At the r²SCAN level, BaBiGaO4 (space group P2_1/m, #11) shows an electrons per atom (filled shells, Ga 4s) of 0.5, a band centre from the valence band top (filled shells, Ga 4s) of -5.04 eV, an electrons per atom (filled shells, Ga 4p) of 0.8, a band centre from the valence band top (filled shells, Ga 4p) of -3.01 eV, an electrons per atom (filled shells, O 2p) of 5.1 and a band centre from the valence band top (filled shells, O 2p) of -1.82 eV.
According to r²SCAN, Cu3Si (space group Pmm2, #25) has an electrons per atom (filled shells, Cu 3d) of 9.7, a band centre from the Fermi level (filled shells, Cu 3d) of -3.66 eV, an electrons per atom (filled shells, Si 3p) of 3.3 and a band centre from the Fermi level (filled shells, Si 3p) of -5.04 eV.
At the r²SCAN level, Nb4CoNi (space group P4/mcc, #124) shows an electrons per atom (filled shells, Nb 4d) of 4.3, a band centre from the Fermi level (filled shells, Nb 4d) of -2.16 eV, an electrons per atom (filled shells, Co 3d) of 7.8, a band centre from the Fermi level (filled shells, Co 3d) of -2.22 eV, an electrons per atom (filled shells, Ni 3d) of 8.7 and a band centre from the Fermi level (filled shells, Ni 3d) of -2.76 eV.
At the r²SCAN+rVV10 level, C21H14O5 (space group P-1, #2) shows an electrons per atom (filled shells, C 2p) of 2.6, a band centre from the valence band top (filled shells, C 2p) of -5.00 eV, an electrons per atom (filled shells, H 1s) of 0.7, a band centre from the valence band top (filled shells, H 1s) of -5.13 eV, an electrons per atom (filled shells, O 2p) of 4.3 and a band centre from the valence band top (filled shells, O 2p) of -4.50 eV.
According to r²SCAN, CaAuAl (space group P4/nmm, #129) has an electrons per atom (filled shells, Au 5d) of 9.7, a band centre from the Fermi level (filled shells, Au 5d) of -5.35 eV, an electrons per atom (filled shells, Al 3p) of 2.6 and a band centre from the Fermi level (filled shells, Al 3p) of -3.30 eV.
At the r²SCAN level, Zr2Rh4Pd2B (space group I4/mmm, #139) shows an electrons per atom (filled shells, Zr 4d) of 2.8, a band centre from the Fermi level (filled shells, Zr 4d) of -2.94 eV, an electrons per atom (filled shells, Rh 4d) of 8.3, a band centre from the Fermi level (filled shells, Rh 4d) of -2.62 eV, an electrons per atom (filled shells, Pd 4d) of 9.2 and a band centre from the Fermi level (filled shells, Pd 4d) of -3.63 eV.
At the r²SCAN level, NaPd3Si2 (space group Imm2, #44) shows an electrons per atom (filled shells, Pd 4d) of 9.3, a band centre from the Fermi level (filled shells, Pd 4d) of -3.79 eV, an electrons per atom (filled shells, Si 3p) of 2.9 and a band centre from the Fermi level (filled shells, Si 3p) of -4.12 eV.
According to r²SCAN, Y4PNSe2 (space group P2/m, #10) has an electrons per atom (filled shells, Y 4d) of 1.8, a band centre from the Fermi level (filled shells, Y 4d) of -3.37 eV, an electrons per atom (filled shells, P 3p) of 3.9, a band centre from the Fermi level (filled shells, P 3p) of -3.41 eV, an electrons per atom (filled shells, N 2p) of 4.2 and a band centre from the Fermi level (filled shells, N 2p) of -3.63 eV.
According to r²SCAN+U, Ca5Co3Si4O16 (space group P-1, #2) has an electrons per atom (filled shells, Co 3d) of 7.2, a band centre from the valence band top (filled shells, Co 3d) of -2.51 eV, an electrons per atom (filled shells, Si 3p) of 0.9, a band centre from the valence band top (filled shells, Si 3p) of -4.55 eV, an electrons per atom (filled shells, O 2p) of 5.2 and a band centre from the valence band top (filled shells, O 2p) of -3.00 eV.
According to r²SCAN+rVV10, YbCmSe3 (space group Cmcm, #63) has an electrons per atom (filled shells, Se 4p) of 4.5 and a band centre from the Fermi level (filled shells, Se 4p) of -2.04 eV.
According to r²SCAN+rVV10, C30H36Cl4Mn2N6 (space group P-1, #2) has an electrons per atom (filled shells, N 2p) of 3.3, a band centre from the valence band top (filled shells, N 2p) of -5.36 eV, an electrons per atom (filled shells, H 1s) of 0.7, a band centre from the valence band top (filled shells, H 1s) of -6.38 eV, an electrons per atom (filled shells, Mn 3d) of 5.2 and a band centre from the valence band top (filled shells, Mn 3d) of -2.10 eV.
At the r²SCAN+rVV10 level, EuIn2As2 (space group P6_3/mmc, #194) shows an electrons per atom (filled shells, Eu 5d) of 1.5, an electrons per atom (filled shells, Eu 4f) of 6.9, a band centre from the Fermi level (filled shells, Eu 4f) of -0.48 eV, an electrons per atom (filled shells, In 5s) of 1.1, a band centre from the Fermi level (filled shells, In 5s) of -6.67 eV and an electrons per atom (filled shells, In 5p) of 1.7.
At the r²SCAN+U level, natrochalcite-type RbCu2H3Se2O10 shows an electrons per atom (filled shells, Se 4p) of 1.4, a band centre from the valence band top (filled shells, Se 4p) of -5.66 eV, an electrons per atom (filled shells, O 2p) of 5.0 and a band centre from the valence band top (filled shells, O 2p) of -2.94 eV.
According to r²SCAN, FePdPt (space group C2/c, #15) has an electrons per atom (filled shells, Fe 3d) of 6.4, a band centre from the Fermi level (filled shells, Fe 3d) of -3.64 eV, an electrons per atom (filled shells, Pd 4d) of 9.3, a band centre from the Fermi level (filled shells, Pd 4d) of -3.17 eV, an electrons per atom (filled shells, Pt 5d) of 9.1 and a band centre from the Fermi level (filled shells, Pt 5d) of -3.45 eV.
According to r²SCAN, LaCr2P2 (space group I4/mmm) has an electrons per atom (filled shells, La 5d) of 2.1, an electrons per atom (filled shells, La 4f) of 0.2, a band centre from the Fermi level (filled shells, La 4f) of -1.88 eV, an electrons per atom (filled shells, Cr 3d) of 5.1, a band centre from the Fermi level (filled shells, Cr 3d) of -2.29 eV and an electrons per atom (filled shells, P 3p) of 3.8.
At the r²SCAN+rVV10 level, CsRb3H4 (space group I4/mmm, #139) shows an electrons per atom (filled shells, Cs 5p) of 6.0, a band centre from the valence band top (filled shells, Cs 5p) of -8.16 eV, an electrons per atom (filled shells, Rb 4p) of 6.0, a band centre from the valence band top (filled shells, Rb 4p) of -10.81 eV, an electrons per atom (filled shells, H 1s) of 1.6 and a band centre from the valence band top (filled shells, H 1s) of -0.66 eV.